{"compound": "UBa2O2N2", "space_group": "I4/mmm", "method": "r²SCAN shifted to the HSE06 gap", "theoretical absorption threshold measured from the band-gap energy [eV]": 0.27, "threshold energy for direct absorption of 10 per micrometer [eV]": 2.25, "direct-transition absorption coefficient α(589 nm) [per μm]": 0.00, "ideal solar cell efficiency for a 0.5 μm thick absorber with direct absorption only [%]": 16.3}
{"compound": "Sr5P4", "space_group": "Cmce", "method": "r²SCAN+rVV10 shifted to the HSE06 gap", "n(0)": 2.70, "high-frequency relative permittivity": 7.27, "refractive index at 589 nm": 3.15, "birefringence Δn at long wavelengths": 0.035, "birefringence Δn at 589 nm": 0.133, "threshold energy for direct absorption of 1 per micrometer [eV]": 1.96}
{"compound": "WZr2B6", "space_group": "P6/mmm", "method": "r2SCAN meta-GGA", "occupation n_4d per Zr atom": 3.0, "barycentre of the filled part of the Zr 4d band referenced to the Fermi energy [eV]": -4.37, "occupation n_5d per W atom": 4.8, "barycentre of the filled part of the W 5d band referenced to the Fermi energy [eV]": -3.95, "occupation n_2p per B atom": 2.5, "barycentre of the filled part of the B 2p band referenced to the Fermi energy [eV]": -5.74}
{"compound": "Al2Au5Ag5", "space_group": "C2/m", "method": "r2SCAN meta-GGA", "density of states at the Fermi energy including spin-orbit interaction [per eV per atom]": 0.27}
{"compound": "RhTi3Zr2", "space_group": "R-3m", "method": "r2SCAN meta-GGA", "ħω_p (intraband, unscreened) [eV]": 3.07, "lowest unscreened intraband plasma energy over electric-field directions [eV]": 2.91, "ħω of the lowest plasmon [eV]": 9.80, "plasmonic figure of merit −ε′/ε″ at 633 nm": 0.14, "solar energy absorption of an opaque layer [%]": 38, "visible light transmittance of a 10 nm film [%]": 18}
{"compound": "Zn5PdSr2", "space_group": "Cmcm", "method": "r2SCAN meta-GGA", "theoretical energy band gap [eV]": 0.00}
{"compound": "HfMgSc2N", "space_group": "P4/mmm", "method": "r2SCAN meta-GGA", "maximum nitrogen nuclear quadrupole resonance (NQR) frequency [MHz]": 0.266}
{"compound": "NpPmO4", "space_group": "P4/mbm", "method": "HSE06 hybrid DFT", "remark": "4f levels left out", "theoretical energy band gap [eV]": 2.81}
{"compound": "BaGeB2S6", "space_group": "P1", "method": "r²SCAN shifted to the HSE06 gap", "n(0)": 2.39, "high-frequency relative permittivity": 5.73, "refractive index at 589 nm": 2.50, "birefringence Δn at long wavelengths": 0.089, "birefringence Δn at 589 nm": 0.115, "V-number": 18}
{"compound": "Sn2ZnCuBa2", "space_group": "P-6m2", "method": "r2SCAN meta-GGA", "bulk modulus B_0 [GPa]": 41}
{"compound": "chromium(III) metaphosphate", "space_group": "Cc", "method": "r²SCAN+U", "avg. Bader charge (Cr) [e]": 2.05, "avg. Bader charge (P) [e]": 3.91, "avg. Bader charge (O) [e]": -1.53}
{"compound": "YCs6Te4", "space_group": "P63mc", "method": "r²SCAN+rVV10", "V/N [A^3/atom]": 52.4}
{"compound": "Dy2W3O12", "space_group": "C2/c", "method": "r²SCAN shifted to the HSE06 gap", "remark": "4f levels left out", "threshold energy for direct absorption of 1 per micrometer [eV]": 5.46, "theoretical absorption threshold measured from the band-gap energy [eV]": 0.21, "threshold energy for direct absorption of 10 per micrometer [eV]": 5.62, "direct-transition absorption coefficient α(589 nm) [per μm]": 0.00, "ideal solar cell efficiency for a 0.5 μm thick absorber with direct absorption only [%]": 0.0}
{"compound": "Cu3Sc3Sb4", "space_group": "I-43d", "method": "r2SCAN meta-GGA", "E_above_hull [meV/atom]": 50, "cohesion energy [eV per atom]": 4.02, "crystal density [g cm⁻³]": 6.75, "ΔE_f with SOC [eV per atom]": -0.620}
{"compound": "α-nitrate of potash", "space_group": "Pnma", "method": "r2SCAN meta-GGA", "bulk modulus B_0 [GPa]": 20}
{"compound": "UCu2Tl2S4", "space_group": "C2/m", "method": "r²SCAN shifted to the HSE06 gap", "n(0)": 2.67, "high-frequency relative permittivity": 7.12, "refractive index at 589 nm": 2.91, "birefringence Δn at long wavelengths": 0.166, "birefringence Δn at 589 nm": 0.262, "threshold energy for direct absorption of 1 per micrometer [eV]": 2.59}
{"compound": "Zn5Cu3Sr2", "space_group": "P-4m2", "method": "r2SCAN meta-GGA", "small-sphere absorption in water over the 400–700 nm range [μm²/μm³]": 23, "small-sphere absorption in water over the 700–1350 nm range [μm²/μm³]": 3.0}
{"compound": "ZrInHgI6", "space_group": "P312", "method": "r²SCAN+rVV10", "hole effective mass m_h* in the (001) plane [m_0]": 4.0}
{"compound": "La4GeSbS2", "space_group": "P2/m", "method": "r²SCAN+rVV10", "occupation n_5d per La atom": 2.0, "occupation n_4f per La atom": 0.2, "barycentre of the filled part of the La 4f band referenced to the Fermi energy [eV]": -1.98, "occupation n_4s per Ge atom": 1.4, "barycentre of the filled part of the Ge 4s band referenced to the Fermi energy [eV]": -7.51, "occupation n_4p per Ge atom": 3.0}
{"compound": "MnP-type molybdenum monoarsenide", "method": "r2SCAN meta-GGA", "occupation n_4d per Mo atom": 5.4, "barycentre of the filled part of the Mo 4d band referenced to the Fermi energy [eV]": -2.97, "occupation n_4s per As atom": 1.5, "barycentre of the filled part of the As 4s band referenced to the Fermi energy [eV]": -12.14, "occupation n_4p per As atom": 3.4, "barycentre of the filled part of the As 4p band referenced to the Fermi energy [eV]": -4.45}
{"compound": "ordered Mg0.8Cd0.2Se", "space_group": "P3m1", "method": "r²SCAN+rVV10", "Pugh's ratio B/G": 3.18, "v_l [km s⁻¹]": 4.38, "shear sound velocity [km s⁻¹]": 2.06, "Debye velocity [km s⁻¹]": 2.32, "Debye temperature T_D [K]": 232, "minimum phonon thermal conductivity [W m-1 K-1]": 0.53}
{"compound": "NiTaO9P2", "space_group": "Pnma", "method": "r²SCAN+U", "theoretical energy band gap [eV]": 0.34}
{"compound": "Cu3Mn2Ge", "space_group": "P63/mmc", "method": "r2SCAN meta-GGA", "elastic tensor component C11 [GPa]": 211, "elastic tensor component C12 [GPa]": 78.9, "elastic tensor component C13 [GPa]": 70.3, "elastic tensor component C33 [GPa]": 238, "elastic tensor component C44 [GPa]": 62.3}
{"compound": "Ti2Zr", "space_group": "Cmcm", "method": "r2SCAN meta-GGA", "remark": "metallic, and in good metals electrons carry most of the heat", "Pugh's ratio B/G": 2.43, "v_l [km s⁻¹]": 5.13, "shear sound velocity [km s⁻¹]": 2.64, "Debye velocity [km s⁻¹]": 2.96, "Debye temperature T_D [K]": 328, "minimum phonon thermal conductivity [W m-1 K-1]": 0.80}